a-TiO2 with an OH site density of 4.1 sites/nm², reaction Hf(OtBu)4 → Hf(OtBu)3* + OtBu* (Hf(OtBu)4 = tetrakis(tert-butoxo)hafnium), cell footprint 1.46 nm² by ωB97M-V//r²SCAN+rVV10 (remark: not checked against measurements; one patch of a glass that a learned potential made; the product is barely a minimum) => reaction energy (from the separated reactants to the adsorbed products) -2.14 eV
adsorbed Al(C5H7O2)I2 on the mixed Al–Rh-terminated (110) facet of RhAl, acac: acetylacetonate by rev-vdW-DF2 (remark: an adsorbate has partly split; some starts fell apart, so it may be short-lived) => C-O bond length within the adsorbate 1.29 Å, longest Al-I bond length within the adsorbate 3.24 Å
Al3Lu (Pm-3m, no. 221), interstitial Cl by RPBE + defect scattering theory (remark: not checked against measurements; a host atom left its site as it relaxed) => residual resistivity in the dilute limit 30.7 μΩ cm per at.%
Zn and Si co-doped wurtzite GaN (16.7% and 16.7% of cation sites, respectively), (0001) film, -2% biaxial strain, one Ga32Zn8Si8N48 SQS by r²SCAN+rVV10 => mean Bader charge of Ga 1.68 e, mean Bader charge of Zn 1.12 e, mean Bader charge of Si 3.16 e, mean Bader charge of N -1.83 e
gas-phase reaction GeH3(iPr) → GeH3 + iPr by a collision-limit estimate on ωB97M-V//PBE0-D3(BJ) (remark: not checked against measurements) => log10 of an upper bound on the high-pressure rate constant in s⁻¹ (200 °C) -13.4, log10 of an upper bound on the high-pressure rate constant in s⁻¹ (300 °C) -7.8, log10 of an upper bound on the high-pressure rate constant in s⁻¹ (400 °C) -3.9
α-cristobalite SiO2(101) with 4.9 single silanols per nm², surface O atom (bonded to Si, and to Hf of the adsorbate; 0.3 Å below the adsorbate-free surface's top heavy atom) beside the adsorbed product of the step O-HfCl3* + glycol → O-HfCl2(OCH2CH2OH)* + HCl (earlier: HfCl4 binds at O-H and loses Cl as HCl), coverage 0.61 per nm² by r²SCAN ΔSCF on r²SCAN+rVV10 geometries (remark: its lab check passed, but had no case like this; the product may have lower forms) => core-level O 1s binding energy (from the vacuum level of the adsorbate-free surface, calibrated to one measured line) 537.05 eV, core-level O 1s binding-energy shift (relative to the substrate's own line) -0.92 eV, initial-state part of the O 1s shift (relative to the substrate's own line) -0.28 eV, final-state (screening) part of the O 1s shift (relative to the substrate's own line) -0.64 eV
dissociation of adsorbed CH3CH2CH2 into adsorbed CH3CHCH2 and H on Ru(10-15) by rev-vdW-DF2 (remark: this method missed its lab check) => activation barrier from the adsorbed reactant 0.06 eV
the gas-phase dissociative ionization e⁻ + InH2(NH2) → InH2 + NH2⁺ + 2 e⁻ by CCSD(T)//ωB97X-D3(BJ) (remark: not checked against measurements) => thermochemical threshold energy at 0 K 14.44 eV